B3LYP-D4/C-PCM with no outer waters gives aqueous [YF3(H2O)4] (capped octahedral, singlet) a minimum yttrium-to-fluorine bond distance of 2.129 Å, a longest Y–F bond distance of 2.140 Å, a length of the shortest Y–OH₂ bond of 2.471 Å and a maximum Y–O distance to coordinated water of 2.497 Å.

PBE0-D3(BJ)//ωB97X-D3(BJ) gives the gas-phase dissociative electron attachment e⁻ + n-C3F7OCH3 → CF3CF2CF2OCH2 + H⁻ (parent molecule: heptafluoropropyl methyl ether) (remark: not checked against measurements) a 0 K thermochemical threshold energy of 3.54 eV.

r2SCAN+rVV10 gives an O atom (bonded to H and C, and to Ta of the surface) of intact adsorbed iPrOH on clean cubic TaN(100) in a distorted geometry (areal coverage of 0.65 per square nanometer) (remark: the thin slab distorts; the surface is metastable, as it has a lower form) an O-H bond distance of 0.98 Å, an O-C bond distance of 1.46 Å, an O–Ta bond length to the surface of 2.22 Å and a perpendicular height above the outermost heavy atom of the adsorbate-free substrate of 1.6 Å.

PBE0-D3(BJ) predicts that the gas-phase reaction AlH(N(CH3)2)2 → AlH(N(CH3)2) + N(CH3)2 (remark: not checked against measurements) has a molar reaction enthalpy at 298 K of 360.1 kJ mol⁻¹ and a ΔrS(298 K, 1 bar) of 189 J/(mol K).

r2SCAN+rVV10 gives polar orthorhombic (Pca21) ZrO2 with Y on 6.25% of the cation sites and Ta on 6.25% of the cation sites (Zr28Y2Ta2O64 SQS (one configuration), (001) film strained biaxially by +2%, collective polarization reversal with role reversal of polar and spacer layers) (remark: not checked against measurements) an E_reversed − E_initial (dopants fixed in place) of -2.1 meV per formula unit and a spontaneous polarisation along c, taken as half the switched charge of 44.6 μC/cm2.

PBEsol on rescaled r2SCAN geometries predicts that the pair of substitutional Al on the Si site and off-centre substitutional O on the Ni site in NiSi in Pnma, #62 (MnP structure, supercell of 96 sites, solute–solute distance 1.81 Å, site-to-site distance 2.36 Å, no shared host neighbours, O with 2 Si neighbours) (remark: not checked against measurements; may include binding to the vacancy beside O) has a binding energy of the complex (positive if association is favoured) of 0.245 eV.

ωB97X-D3(BJ) predicts that the first-order saddle point on the gas-phase ligand-exchange pathway from IrH(CO)4 + Al(CH3)3 to Ir(CH3)(CO)4 + AlH(CH3)2 (reaction path with 2S+1 = 1) has a r_Al–H (forming bond) of 1.67 Å and a BO_Mayer(Al–H) of the forming bond of 0.68.

unimolecular rate theory on PBE0-D3(BJ) gives gaseous SiCl3I (10 Pa in N2 diluent (100 Pa)) (remark: the same calculation in ωB97M-V missed its lab check on main-group rates) a log k upper limit (base 10, k in s⁻¹) for total one-step unimolecular decomposition at 100 °C of -24.6, a log k upper limit (base 10, k in s⁻¹) for total one-step unimolecular decomposition at 200 °C of -16.4, a log k upper limit (base 10, k in s⁻¹) for total one-step unimolecular decomposition at 300 °C of -11.2, a log k upper limit (base 10, k in s⁻¹) for total one-step unimolecular decomposition at 400 °C of -7.6 and a conservative (lower-bound) decomposition temperature, total one-step unimolecular rate of 0.01 s⁻¹ of 675 °C.

optB88-vdW//rev-vdW-DF2 predicts that SiBrCl3(ads) → SiBrCl2(ads) + Cl(ads) on Si-terminated tetragonal WSi2(112) (remark: not checked against measurements) has an energy change of the surface reaction, each species adsorbed on its own of -1.55 eV.

r2SCAN predicts that an In atom (bonded to 4 O at 2.02 to 2.12 Å) in amorphous In-Ga-Zn-O (In:Ga:Zn = 4:1:1) (defect-free quenched configuration #1) (remark: such values missed their lab check, which had only other elements; a learned potential made the glass) has a ¹¹⁵In C_Q of 210 MHz and a ηQ of 0.76.

r2SCAN-D4//ωB97X-D3(BJ) gives the gas-phase ion-pair formation e⁻ + Fe(CO)3(NMe3) → Fe(CO)2(NMe3)⁻ + CO⁺ + e⁻ (remark: not checked against measurements; a ground state's spin is unsure) a 0 K thermochemical threshold energy of 15.34 eV.

PBE0-D3(BJ)//ωB97X-D3(BJ) gives the dipolar dissociation (DD) channel e⁻ + IrOBr3 → Br⁻ + [IrOBr2]⁺ + e⁻ (gas phase) (remark: not checked against measurements) a 0 K thermochemical threshold energy of 7.82 eV.